Simulation summary

Formula; Symmetry; System; Functional; Remark; Result; measured
trigonal ordered In₀.₇₅Ga₀.₂₅Se; P3m1; -; PBE+D3(BJ); -; direction-averaged hole mass m_h (harmonic mean) 0.122 m_0; -
rhombohedral MgScAlO₄; R3m; uniaxial strain ε = -0.8% along [112̄0]; rigid-ion Morse (force field); -; "E_strain 0.365 meV atom⁻¹; uniaxial stress σ (positive in tension) -1.401 GPa"; -
trigonal VSe₂ (vanadium(IV) selenide); P3̄m1; -; LDA; not the ground state; V/N 18.4 Å³/atom; -
NiAl5; Amm2; -; MACE-MPA-0 (machine-learned potential); -; ΔE_f -0.11 eV/atom; -
CsHgSb; P63/mmc; -; PBEsol; -; lowest zone-center optical phonon frequency (negative if imaginary) 26.25 cm⁻¹; -
B20 iron monosilicide; -; -; revPBE; -; calculated band gap 0.16 eV; "band gap = 0.06 eV (cubic, approximate, below 100 K; gap closes at higher temperature)"
orthorhombic ordered Ge₀.₂₅Si₀.₇₅C; Pmm2; -; PBEsol; -; calculated band gap 0.00 eV; -
rhombohedral YSc₂InN₄; R3m; -; PET-MAD-S 1.6 (machine-learned potential); without LO-TO splitting; highest optical phonon frequency at Γ 638 cm⁻¹; -
hexagonal SnP (tin monophosphide); P6₃/mmc; starting prototype: NiAs; r2SCAN; doubtful: it includes the strain energy of another functional's geometry; ΔE_f 0.07 eV/atom; -
B2 rhodium aluminide; Pm3̄m; at a pressure of 10 GPa; PBEsol; -; "DOS near E_F (about ±0.2 eV) 0.247 states/eV per atom; average Fermi velocity 6.022 10⁵ m/s"; -
BiSb₃Se₂Te₄; -; two-dimensional crystal, ε_xx = +1%, other strain components zero, x ∥ shortest lattice vector; PBEsol; -; ionization potential 5.12 eV; -
LaY; R3m; -; AM05; -; calculated band gap 0.00 eV; LaY (phase not stated): band gap = 0 eV (a metal, no gap)